First-principles data

C8 Fe6 Nb7 (P6/m, No. 175); DFT (PBE); volume 11.3 Å³/atom
Y2Ga2AlInN6 (P1), +1.6% biaxial strain in the (001) plane, other dimensions held; PET-MAD-S 1.6+D3(BJ) (machine-learned potential); energy relative to the unstrained cell 7.884 meV/atom; mean in-plane stress, positive in tension 5.587 GPa
Br1 I1 Nb1 O1, free-standing 2D crystal, +0.75% biaxial strain in its plane; PBE0@PBE; computed band gap 2.33 eV
Ga6 N5 P1 (P-6m2, No. 187); PBE+D3(BJ); volume 16.8 Å³/atom